First-principles data

Formula & Symmetry & System & Theory & Cell volume per atom [Å³/atom] \\
\hline
Hf$_4$MgN$_5$ & No. 87 & - & r2SCAN & 11.2 \\
AuPd$_2$Pt & No. 123 & +1% equibiaxial strain in (001) & HSE06 & 15.6 \\